Calculated properties

According to r²SCAN, Mn5Co3 in P4/mmm has a largest local moment of 3.47 μ_B, a saturation magnetization of 1.60 T and a spin polarization ratio at the Fermi energy (absolute value) of 64 %.
At the r2SCAN+rVV10 level, hexagonal CrMoTe₄ in P-6m2 shows a largest local moment of 2.85 μ_B, a saturation magnetization of 0.00 T, a spin polarization ratio at the Fermi energy (absolute value) of 0.00 % and an energy of the lowest non-ferromagnetic order relative to the ferromagnetic state of -130.3 meV per magnetic atom.
At the r²SCAN level, cubic CoIn₂ in Fm-3m shows a largest local moment of 1.41 μ_B, a saturation magnetization of 0.00 T, a spin polarization ratio at the Fermi energy (absolute value) of 0.00 % and an energy of the lowest non-ferromagnetic order relative to the ferromagnetic state of -50 meV per magnetic atom.
According to r²SCAN, cubic Fe₂Cd in Fd-3m has a largest local moment of 2.82 μ_B, a saturation magnetization of 1.41 T, a spin polarization ratio at the Fermi energy (absolute value) of 57 % and an energy of the lowest non-ferromagnetic order relative to the ferromagnetic state of 50 meV per magnetic atom.
According to r²SCAN, MnRuSn4 in I422 (remark: the magnetic order is undecided) has a largest local moment of 3.55 μ_B, a saturation magnetization of 0.00 T, a spin polarization ratio at the Fermi energy (absolute value) of 0.00 % and an energy of the lowest non-ferromagnetic order relative to the ferromagnetic state of -1 meV per magnetic atom.
According to r2SCAN+U, Ga4V2O9 in P-3c1 has a largest local moment of 1.53 μ_B, a saturation magnetization of 0.00 T and an energy of the lowest non-ferromagnetic order relative to the ferromagnetic state of -3 meV per magnetic atom.
At the r²SCAN level, monoclinic Na₃FeO₃ in P2₁/c shows a largest local moment of 3.53 μ_B, a saturation magnetization of 0.00 T and an energy of the lowest non-ferromagnetic order relative to the ferromagnetic state of -205 meV per magnetic atom.
At the r²SCAN level, monoclinic CsGd₂CuTe₄ in C2/m (remark: the magnetic order is undecided) shows a largest local moment of 7.03 μ_B, a saturation magnetization of 0.10 T and an energy of the lowest non-ferromagnetic order relative to the ferromagnetic state of -2 meV per magnetic atom.
According to r2SCAN+U, AgFe(SeO4)2 in C2/m has a largest local moment of 4.01 μ_B, a saturation magnetization of 0.00 T and an energy of the lowest non-ferromagnetic order relative to the ferromagnetic state of -8 meV per magnetic atom.
According to r²SCAN, orthorhombic Ti₂NiB₂ in Cmmm (remark: the magnetic order is undecided) has a largest local moment of 0.25 μ_B, a saturation magnetization of 0.00 T, a spin polarization ratio at the Fermi energy (absolute value) of 0.00 % and an energy of the lowest non-ferromagnetic order relative to the ferromagnetic state of -3 meV per magnetic atom.
At the PBEsol level, Mg2Ni7 in C2/m (remark: the magnetic order is undecided) shows a largest local moment of 0.29 μ_B, a saturation magnetization of 0.19 T, a spin polarization ratio at the Fermi energy (absolute value) of 39 % and an energy of the lowest non-ferromagnetic order relative to the ferromagnetic state of 2 meV per magnetic atom.
According to r²SCAN, hexagonal V₅As₃ in P6₃/mcm (remark: the magnetic order is undecided) has a largest local moment of 1.65 μ_B, a saturation magnetization of 0.00 T, a spin polarization ratio at the Fermi energy (absolute value) of 0.00 % and an energy of the lowest non-ferromagnetic order relative to the ferromagnetic state of -52 meV per magnetic atom.
According to r²SCAN, TbMn2Ge2 in I4/mmm (remark: 4f moments left out) has a largest local moment of 3.53 μ_B, a saturation magnetization of 0.00 T, a spin polarization ratio at the Fermi energy (absolute value) of 0.00 % and an energy of the lowest non-ferromagnetic order relative to the ferromagnetic state of -59 meV per magnetic atom. As measured, TbMn2Ge2 (I4/mmm) has an ordered moment of 7.8 μB (for Tb).
At the r2SCAN+rVV10 level, tetragonal VTe₄ in P4/mcc shows a largest local moment of 1.83 μ_B, a saturation magnetization of 0.00 T and an energy of the lowest non-ferromagnetic order relative to the ferromagnetic state of -58 meV per magnetic atom.
According to r²SCAN, pyrochlore Dy₂Mo₂O₇ (remark: 4f moments left out) has a largest local moment of 1.14 μ_B, a saturation magnetization of 0.35 T, a spin polarization ratio at the Fermi energy (absolute value) of 100 % and an energy of the lowest non-ferromagnetic order relative to the ferromagnetic state of 29 meV per magnetic atom.
At the r²SCAN level, Fe2Ga in Pnma shows a largest local moment of 2.66 μ_B, a saturation magnetization of 1.56 T, a spin polarization ratio at the Fermi energy (absolute value) of 14 % and an energy of the lowest non-ferromagnetic order relative to the ferromagnetic state of 113 meV per magnetic atom.